1. a-InGaZnO4 model prepared by cooling at 270 K/ps, In atom (bonded to 5 O; to 6 O without the defect; 2.22 Å from the defect) at an O vacancy (charge +2; the missing O was bonded to 1 In, 1 Ga and 2 Zn; nearest metals In at 2.2 Å, Ga at 2.4 Å, Zn at 2.4 Å, Zn at 2.5 Å and In at 3.6 Å): r²SCAN (remark: not checked against measurements; a learned potential made the glass; without the cell's charged background, about 0.2 eV higher per unit of positive charge; with the core hole its sign may differ) initial-state In 1s binding-energy shift (relative to its element's mean in the defect-free film) 0.08 eV, initial-state In 1s binding-energy shift (relative to the same atom without the defect) 0.21 eV